compound & case & theory & remark & calculated mean in-gap impurity-band position ⟨EIB⟩ − E_VBM (majority spin) [eV] & calculated lower edge of the majority-spin in-gap impurity band relative to the VBM [eV] & calculated top of the spin-up (majority) in-gap impurity band, referenced to the valence band top [eV] & fractional occupancy f of the majority-spin impurity band within the gap [%] & W site-projected character of the majority-spin impurity band (IB) within the bandgap [%] & contribution of the atoms neighboring W to the majority-spin in-gap impurity band [%] \\
\hline
α-Ga2O3 (R-3c) with W on 3.12% of the Ga sites (1.3×10²¹ cm⁻³) & periodic array of neutral dopants, at the undoped r2SCAN lattice, site symmetry 3, no spin-orbit coupling & DFT (r2SCAN) & not checked against measurements & 3.50 & 3.49 & 3.51 & 100 & 78 & 12 \\